First-principles data

We ran r2SCAN on Hf₂GeSiO₈ (#119) and found that its net spin moment is 0.0 μB per atom.
We ran r2SCAN on CrLuB₄ (#65) (spin polarisation off) and found that its atomic volume is 9 A^3/atom.
When Cs3AlCl6 (Fm-3m) is calculated with HSE06, the ΔE_f is -2.0 eV/atom.
When SmAuBi2 (P4/nmm) is calculated with r²SCAN+rVV10 (remark: 4f moments left out), the net spin moment is 0.0 μB per atom.
When ZrCdTl₂S₄ (#15) is calculated with r2SCAN, the net spin moment is 0.0 μB per atom.
When NaOH·2H₂O (#25) is calculated with r²SCAN+rVV10, the net spin moment is 0.0 μB per atom.
We ran r²SCAN, from the optical spectrum on InPd₂K₂ (#129) (wavelength: 633, thickness: 10) and found that its Drude plasma frequency is 3.64 eV.
When P2Se2S (C2) is calculated with r²SCAN+rVV10 (remark: without LO-TO splitting), the highest optical phonon frequency at Γ is 483 1/cm.
We ran r2SCAN on potassium scandium double molybdate (#164) and found that its ΔE_f is -2.6 eV/atom.
When MoV₂O₈ (#1) is calculated with r2SCAN, the D_calc is 3.71 g cm⁻³ and the cohesive energy is 5.73 eV/atom.
When SrTe₃ (#113) is calculated with r²SCAN+rVV10, the D_calc is 5.96 g cm⁻³, the formation energy with respect to competing phases is 72 meV/atom and the cohesive energy is 3.31 eV/atom.
When Br₃Cl (#59) is calculated with HSE06, the computed band gap is 2.6 eV.
When nickel titanium trioxide (#161) is calculated with r²SCAN+U, the ΔE_f is -2.5 eV/atom. Measurements on NiTiO3 (R-3) find a formation enthalpy of -1202.4 kJ/mol, or -2.4924 eV/atom (298 K).
We ran r2SCAN on KOCN (Amm2) and found that its ΔE_f is -1.0 eV/atom.
When Ba₄Sb₂ICl (#166) is calculated with r²SCAN+rVV10, the ΔE_f is -1.8 eV/atom.
When Ca3InN (Pm-3m) is calculated with isotropic Eliashberg theory in r²SCAN, the superconducting T_c within the isotropic approximation to Eliashberg theory is 0.0 K.